HSE06 ΔSCF on r²SCAN geometries run on amorphous InGaZnO4, Zn atom (neighbours O at 1.85, 1.93, 2.00 and 2.11 Å; nearest metal Ga at 2.74 Å; 2.32 Å from the defect) at interstitial H (charge +1; as a hydroxyl; nearest metals Zn at 2.3 Å, In at 2.5 Å, In at 2.6 Å, Ga at 2.8 Å and Zn at 3.0 Å) (remark: not checked against measurements; a learned potential made the glass; without the cell's charged background, about 0.2 eV higher per unit of positive charge) finished: core-level Zn 2p binding-energy shift (relative to its element's mean in the defect-free film) = 0.13 eV
r²SCAN+rVV10 run on amorphous SiO2 with 4.1 OH/nm², reaction O-H* + CCTBA → O-Co2(CO)6(C6H10·H)* (CCTBA = dicobalt hexacarbonyl tert-butylacetylene), 1.45 nm² supercell (remark: this method missed its lab check on barriers; one patch of a glass that a learned potential made; the reference surface relaxed to a lower form; the slab has a lower form) finished: transition-state energy (relative to the separated reactants) = 0.35 eV
RPBE//r²SCAN+rVV10 run on initially clean α-Al2O3(0001) surface with 2.9 O atoms per nm² each replaced by 2 Cl, reaction O(surface) + Cl2(g) → 2 Cl(surface) + 1/2 O2(g), 1.37 nm² surface cell (remark: not checked against measurements) finished: mean reaction energy (from zero up to this coverage) = -0.87 eV
optB88-vdW//rev-vdW-DF2 run on CH3CH2C(O)CHCCHC on Ru(0001) (remark: the same calculation in rev-vdW-DF2 missed its lab check) finished: formation energy (against CH4(g), H2O(g) and H2(g)) = 5.52 eV